Simulation summary

Crystal & Symmetry & System & Functional & Remark & Result \\
\hline
alpha-quartz silica & P3221 & tin replacing silicon, -1 charge state, S = 1/2, symmetry close to C1 & r2SCAN on HSE06 geometries & a lower, rearranged state exists & spin population summed over all O atoms 0.55 electrons; spin population summed over all Si atoms 0.01 electrons; spin population summed over all Sn atoms 0.44 electrons \\
free-standing slab model of the (011) surface of polar orthorhombic Pmn2_1 HfO2 containing 5 cation layers & - & indices based on a 3.4 × 5.1 × 3.8 Å unit cell, +1.5% in-plane biaxial strain, no adsorbates & r2SCAN+rVV10 & not checked against measurements & normal stress along the film's 6.91 Å in-plane cell edge for bulk material under identical strain (compression negative) 3.60 GPa; bulk stress σyy at the same strain (y in-plane and perpendicular to the 6.91 Å cell edge, tension positive) 5.55 GPa; magnitude of σxy in the identically strained bulk (x along the 6.91 Å cell edge, y in-plane) 0.00 GPa \\
a-InGaZnO4 (cooling rate 3 K/ps) & - & In atom (bonded to 5 O at 2.02 to 2.18 Å), defect-free, melt-quenched sample 8 & r2SCAN with semicore states & such values missed their lab check, which had only other elements; a learned potential made the glass & ¹¹⁵In nuclear quadrupole coupling constant (C_Q) 383 MHz \\
the reaction SiH3F* → SiH3* + F* on Mo(321) & - & - & r2SCAN+rVV10//rev-vdW-DF2 & not checked against measurements & energy change of the surface reaction, each species adsorbed on its own -1.03 eV \\
a single Pd adatom on bare θ-TaN(0001), ending in Ta & - & - & r2SCAN+rVV10 & this method missed its lab check on barriers; the program warned about an electronic state; the slab's magnetism may be an artefact & Ed (hopping, easiest direction) 0.395 eV \\
O adatom on the Ru(0001) surface with an initial C2H5 areal density of 5.9 nm⁻² & - & slab area 1.02 × 10⁻¹⁴ cm² per cell & rev-vdW-DF2 & - & minimum bond length from adsorbed-species oxygen to surface ruthenium 1.99 Å \\
otherwise hydrogen-covered silicon (110) surface & - & reaction Ge2H6(g) → GeH3* + GeH3* (dissociative adsorption) at two bonded surface atoms (bare Si and bare Si), slab model with a 1.25 nm² lateral cell & transition-state theory on RPBE//r2SCAN+rVV10 & r2SCAN+rVV10 missed its lab check on barriers & decadic logarithm of the rate per available site in 1/s, from the gas phase over the barrier, at 1 Torr and 400 °C -2.9; decadic logarithm of the rate per available site in 1/s, from the gas phase over the barrier, at 1 Torr and 600 °C -1.8; decadic logarithm of the rate per available site in 1/s, from the gas phase over the barrier, at 1 Torr and 800 °C -1.0; decadic logarithm of the rate per available site in 1/s, from the gas phase over the barrier, at 1 Torr and 1000 °C -0.5 \\
Ir & Fm-3m & Os on Ir's site at the top of the slip by 1/6[11-2] on (111) & PBEsol on r2SCAN geometries & not checked against measurements & ΔE_seg (site adjacent to the fault plane, nearest position, negative = segregation favored) 0.089 eV; segregation energy at the lowest-energy site near the fault (negative = bound) -0.063 eV \\
W(110) (clean surface) & - & reaction [C4H9N]H* + HfCp(NMe2)3 → [C4H9N]Hf(C5H5)(NMe2)2* + HNMe2 (HfCp(NMe2)3 = (cyclopentadienyl)tris(dimethylamido)hafnium) at a full inhibitor layer of butylamine (bound by BuNH2 → C4H10N* + ½ H2; 6.1 per nm²), cell footprint 1.48 nm², gas pressure set to 10 Pa & transition-state theory on rev-vdW-DF2//r2SCAN+rVV10 & not checked against measurements; from a constrained structure, not a true saddle; with estimated vibrations & log10(k/s⁻¹) from the adsorbed state at 250 °C -113.2 \\
clean amorphous Al2O3 & - & bis(ethylcyclopentadienyl)ruthenium adsorbed, 1.11 nm² of surface per supercell & transition-state theory on ωB97M-V//r2SCAN+rVV10 & not checked against measurements; includes a rearrangement of the surface; one patch of a glass that a learned potential made & Arrhenius activation energy of molecular desorption at 250 °C 1.63 eV; log10(k_des/s⁻¹) for molecular desorption at 150 °C -1.0; log10(k_des/s⁻¹) for molecular desorption at 250 °C 2.8; log10(k_des/s⁻¹) for molecular desorption at 350 °C 5.3; log10(k_des/s⁻¹) for molecular desorption at 450 °C 7.0 \\
β-silicon nitride & P63/m & niobium replacing silicon & DD-RSH-CAM & this method missed its lab check on levels & 0–0 transition energy for electron capture starting from charge state +1 3.79 eV; relaxation energy E_rel (electron capture, initial charge +1) 0.74 eV; average phonon energy for electron capture in charge state +1 115 meV; S (Huang–Rhys, lower bound) for e⁻ capture at q = +1 6.4; classical electron capture barrier for charge state +1 3.17 eV; peak photon energy emitted if electron capture by the +1 charge state is radiative 3.06 eV \\
AlN(0001), with NH2 on three in four of the top Al atoms and NH3 on the rest, carrying the product of N-H* + Ru(EtCp)2 → N-Ru(EtCp)* + EtCpH & - & reaction Ru(EtCp)* + H2 → RuH* + EtCpH, cell footprint 1.00 nm², gas pressure set to 10 Pa & transition-state theory on rev-vdW-DF2//r2SCAN+rVV10 & not checked against measurements; a higher saddle may lie on the way; the polar slab has an unscreened field; the precursor's own reaction is doubtful; the reference surface relaxed to a lower form & Arrhenius activation energy of the surface reaction starting from the adsorbed state at 250 °C 1.39 eV; log10(k/s⁻¹) from the adsorbed state at 250 °C -3.6; log10 of the back-reaction rate constant in s⁻¹ at 250 °C 10.8; base-10 logarithm of the per-site forward rate in s⁻¹ at 250 °C, assuming no reverse reaction -10.9 \\